* orthorhombic O3 Si1 Zn1 (space group Pnma), point defect $\mathrm{V_{O}}^{0}$ (4-fold site), 40-atom cell: DFT-r2SCAN mean outward displacement of first-shell atoms from the defect site -0.127 Å, maximum change in position of a host atom 0.605 Å
* tetragonal Bi4 I2 O8 Sc1 Yb1 (space group I4/mmm): DFT-PBEsol ΔE$_f$ -1.85 eV/atom
* monoclinic Bi2 Cl1 In1 S4 (space group C2/m), (0 1 0) facet, 3.9 Å film: r2SCAN+rVV10 (remark: doubtful: it includes the strain energy of another functional's geometry) surface formation energy 0.35 J/m^2
* tetragonal Ge1 Se2 (space group I-42d), point defect $\mathrm{Sn_{Ge}}$, 1 in 10: r2SCAN+rVV10 ΔE$_{sub}$ -0.19 eV
* orthorhombic Np1 Sb2 (space group Cmce), (1 1 0) facet, 4.3 Å film: SOGGA E$_{vac}$ − E$_F$ 4.04 eV
* triclinic C1 La6 N2 (space group P-1), (1 1 0) facet, 9.3 Å film: HISS (remark: doubtful: the cells may differ in a second way, such as a distortion that only some of them made, so their differences needn't come from the stated change) E$_{vac}$ − E$_F$ 2.59 eV
* monoclinic Mn2 Se4 Ti1 (space group Cm), (0 1 0) facet, 8.7 Å film: r2SCAN+rVV10 total magnetic moment per atom 1.43 Bohr magnetons per atom
* τ-MnAl (space group P4/mmm), Sb substituting for Mn, 1 in 16: DFT-r2SCAN length of lattice vector a 2.723 Å, cell parameter along the c axis 3.766 Å, average distance from the impurity site to the 12 nearest atoms 2.784 Å, relative variation of the volume per atom 4.160 %
* monoclinic Be1 Se2 Te1 Zn2 (space group Cm): DFT-PBEsol ΔE$_f$ -0.55 eV/atom
* orthorhombic Ge1 Si2 Sn1 (space group I2$_1$2$_1$2$_1$), point defect $\mathrm{Ga_{Si}}$ (next to 2 Ge and 2 Si), 1 in 16: DFT-r2SCAN ΔE$_{sub}$ -0.02 eV
* Ti3W3Al2C4 (space group P3m1), neutral W vacancy (site 2 of 3), 48-atom cell, from the pure elements: SG4 (remark: doubtful: it includes the strain energy of another functional's geometry) formation energy 0.89 eV
* cubic Al2 Ba1 La1 O6 (space group Fm-3m): DFT-r2SCAN N(E) within ~0.4 eV of E$_F$ 0.627 states/eV per atom
* cubic K2 O6 Sn1 Ta1 (space group Fm-3m), point defect $\mathrm{In_{Sn}}$, 1 in 4: DFT-HSE06 N(E) within ~0.4 eV of E$_F$ 0.488 states/eV per atom
* hexagonal Ag1 In1 (space group P6/mmm): r2SCAN+SOC N(E) within ~0.2 eV of E$_F$ 0.354 states/eV per atom
* rhombohedral Cu2 Ni1 Sr1 (space group R-3m), (11-20) facet, 4.1 Å film: DFT-HSE06 calculated band gap 0.00 eV
* tetragonal La5 S1 Se4 (space group I4/mmm), (1 0 0) facet, 6.3 Å film: TASK E$_{vac}$ − E$_F$ 1.31 eV